A (100)-oriented surface of Al$_4$As$_3$InSb$_2$ (space group C2, No. 5) (14.1 Å thin film) was studied in GGA-PBEsol, where its surface energy per unit area equals 1.06 J/m².
An arsenic atom occupying a selenium lattice site ($\mathrm{As_{Se}}$) (next to 3 Pt) in PtS$_8$Se$_2$Sn$_4$ (space group P3m1, No. 156) (substituted fraction x = 1/6) was studied in SCAN+rVV10, where its computed gap between the highest occupied and lowest unoccupied levels equals 0.000 eV.
A (100)-oriented surface of intermetallic Fe$_4$Pd$_4$Ni$_5$ (space group I4/m, No. 87) (9.4 Å thin film) was studied in GGA-PBEsol, where its workfunction equals 4.64 eV.
An antimony atom occupying a copper lattice site ($\mathrm{Sb_{Cu}}$) (site 1 of 2) in AsCu$_3$S$_4$ (space group Pmn2$_1$, No. 31) (substituted fraction x = 1/12) was studied in GGA-PBEsol, where its D(E) averaged from about 0.4 eV below to about 0.4 eV above E$_F$ equals 0.244 states/eV per atom.
The (101) surface of Ag2HgI4 (space group I-42m) (11.3 Å film) was studied in r²SCAN, where its ionization potential (IP) equals 6.16 eV.
A rhodium atom occupying a zirconium lattice site ($\mathrm{Rh_{Zr}}$) in zircon-type O$_4$SiZr (substituted fraction x = 1/6) was studied in DFT-LDA (remark: doubtful: the moment doesn't fit the electron count, so bands are partly filled on this k-mesh), where its net μ$_{spin}$ per cell equals 3.224 μ_B and its largest local spin magnetic moment μ$_{spin}$ equals 1.938 μ_B.
A sheet of ClHSc (space group R$\bar{3}$m, No. 166) (2 ML) was studied in r²SCAN+D3(BJ), where its computed band-gap energy equals 0.00 eV.
A neutral germanium vacancy ($\mathrm{V_{Ge}}$) (site 2 of 7) in Sn$_5$Ge$_7$ (tin germanide) (space group P3m1, No. 156) (36-site supercell) was studied in r²SCAN0 (remark: doubtful: the step to a band edge, which was taken from another method's bands, may not hold here), where its computed gap between the highest occupied and lowest unoccupied levels equals 0.000 eV.
Within GGA-PBEsol, Sr4PbSe5 (space group I4/m) is found to have a compression modulus of 47 GPa.
Within r²SCAN, a neutral zirconium vacancy ($\mathrm{V_{Zr}}$) in Zr$_2$AgS$_4$ (zirconium silver sulfide) (space group I4$_1$/amd, No. 141) (28-site supercell) is found to have a D(E) averaged from about 0.4 eV below to about 0.4 eV above E$_F$ of 0.027 states/eV per atom.
Within rev-vdW-DF2, a copper atom occupying an iron lattice site ($\mathrm{Cu_{Fe}}$) (site 1 of 2) in intermetallic Fe$_3$Pd$_5$ (space group P4/mmm, No. 123) (dopant: Cu, 16.7%) is found to have a D(E) averaged from about 0.4 eV below to about 0.4 eV above E$_F$ of 0.789 states/eV per atom, a spin polarisation near the Fermi level of -46.58 %, a net μ$_{spin}$ per cell of 17.91 μ_B and a largest local spin magnetic moment μ$_{spin}$ of 3.158 μ_B.
A (10$\bar{1}$0)-oriented surface of Ge$_2$K$_2$O$_7$Pb$_2$ (space group P$\bar{3}$, No. 147) (10.0 Å thin film) was studied in r²SCAN+rVV10, where its surface energy per unit area equals 0.79 J/m².
Within MS-B86bl, a (001)-oriented surface of Sc$_2$ZrN$_3$ (scandium zirconium nitride) (space group Immm, No. 71) (19.1 Å thin film) is found to have a workfunction of 1.79 eV.
intermetallic MgCuAgZn$_6$ (space group Cm, No. 8) was studied in GGA-PBEsol, where its D(E) averaged from about 0.4 eV below to about 0.4 eV above E$_F$ equals 0.277 states/eV per atom and its Γ-point frequency of the computational cell's topmost phonon branch equals 269.9 1/cm.
Within GGA-PBEsol, a (10$\bar{1}$1)-oriented surface of intermetallic Au$_3$Ag$_2$Sn$_3$ (space group P6$_3$/mcm, No. 193) (11.2 Å thin film) is found to have a surface energy per unit area of 0.70 J/m².
Zr8Zn4In3Ga (space group Immm) was studied in MACE-MPA-0 (machine-learned potential), where its enthalpy of formation equals -0.32 eV atom⁻¹.
Within SevenNet-0 (machine-learned potential), Ba$_3$CaRu$_4$O$_{12}$ (barium calcium ruthenium oxide) (space group Amm2, No. 38) is found to have a cell volume per atom of 13.1 Å3/atom.
Within MGGAC, As substituting for Se (site 2 of 3) in La3AgSnSe7 (space group P63) (1 in 14) is found to have a computed largest energy gap near the Fermi level of 0.612 eV and a computed gap between the highest occupied and lowest unoccupied levels of 0.000 eV.
Within HSE, a neutral O interstitial in Ni3Fe (space group Cm) (32-atom cell) is found to have a net μ$_{spin}$ per cell of 44.9 μ_B and a largest local spin magnetic moment μ$_{spin}$ of 3.337 μ_B.
Within HSE, a (100)-oriented surface of Cl$_5$Fr$_2$MoO (space group I4mm, No. 107) (14.5 Å thin film) is found to have a largest local spin magnetic moment μ$_{spin}$ of 0.486 μ_B.
Within r²SCAN, a neutral Cu-on-Rh antisite in MoRh2Cu (space group I4/mmm) (32-atom cell) is found to have a mean outward NN displacement Δr around the defect of -0.013 angstrom and a max. displacement of host atoms of 0.046 angstrom.
Within GGA-PBEsol, the (010) surface of LuPtAl (space group Pnma) (8.7 Å film) is found to have a D(E) averaged from about 0.2 eV below to about 0.2 eV above E$_F$ of 0.582 states/eV per atom.
Within HSE, CoC$_4$N$_2$H$_4$Cl$_2$ (space group Cmmm, No. 65) is found to have a total magnetic moment per atom of 0.23 μB per atom.
SnSi7C2 (space group Cm) was studied in GFN1-xTB (tight binding), where its computed band-gap energy equals 0.00 eV.
Within LDA (VWN), a neutral palladium-on-silver antisite defect ($\mathrm{Pd_{Ag}}$) in intermetallic Pd$_2$AgZn (space group Fm$\bar{3}$m, No. 225) (32-site supercell) is found to have a D(E) averaged from about 0.4 eV below to about 0.4 eV above E$_F$ of 0.262 states/eV per atom.
A neutral thallium-on-astatine antisite defect ($\mathrm{Tl_{At}}$) in AtTl (space group Fm$\bar{3}$m, No. 225) (32-site supercell) was studied in HSE06+SOC (remark: doubtful: the moment doesn't fit the electron count, so bands are partly filled on this k-mesh), where its net μ$_{spin}$ per cell equals 1.444 μ_B, its largest local spin magnetic moment μ$_{spin}$ equals 0.198 μ_B and its maximum absolute m$_{orb}$ over all atomic sites equals 0.107 μ_B.
A neutral silicon vacancy ($\mathrm{V_{Si}}$) (5-fold site) in La$_2$Pt$_4$CuSi$_3$ (lanthanum platinum copper silicide) (space group C222, No. 21) (40-site supercell) was studied in GGA-PBEsol, where its D(E) averaged from about 0.4 eV below to about 0.4 eV above E$_F$ equals 0.537 states/eV per atom.
Within rVV10+U, Fr2CuF6 (space group Fm-3m) is found to have a spin polarisation near the Fermi level of 33.39 % and a largest local spin magnetic moment μ$_{spin}$ of 0.725 μ_B.
AuAsTe (space group P21/c) was studied in GGA-PBEsol, where its softest optical mode frequency at q = 0 (negative if unstable) equals 34.65 1/cm.
A (11$\bar{2}$0)-oriented surface of YAgS$_2$ (yttrium silver sulfide) (space group P3m1, No. 156) (6.0 Å thin film) was studied in PET-OMat-S (machine-learned potential), where its surface energy per unit area equals 0.57 J/m².
Within r²SCAN, a nickel atom occupying a silver lattice site ($\mathrm{Ni_{Ag}}$) in AgBC$_4$N$_4$ (space group P$\bar{4}$3m, No. 215) (substituted fraction x = 1/4) (remark: doubtful: the cell's symmetry or starting geometry may have kept it from a lower structure) is found to have an a of 5.641 angstrom, a mean dopant-site bond length (CN = 4) of 1.909 angstrom and a relative change in mean atomic volume of -5.259 %.
Within rev-vdW-DF2, Hf$_2$S$_2$Se$_4$Ta (space group P3m1, No. 156) is found to have a D(E) averaged from about 0.4 eV below to about 0.4 eV above E$_F$ of 0.280 states/eV per atom.